Simulation summary

formula & case & functional & remark & C_Q(¹¹⁵In) [MHz] & quadrupolar asymmetry parameter ηQ \\
\hline
a-InGaZnO4 (cooling rate 3 K/ps) & In atom (bonded to 5 O; to 6 O without the defect; 2.42 Å from the defect) at an O vacancy (charge +2; the missing O was bonded to 2 In, 1 Ga and 1 Zn; nearest metals Zn at 2.0 Å, In at 2.4 Å, Ga at 2.6 Å, In at 2.8 Å and Zn at 3.2 Å) & DFT-r2SCAN & such values missed their lab check, which had only other elements; a learned potential made the glass & 258 & 0.11 \\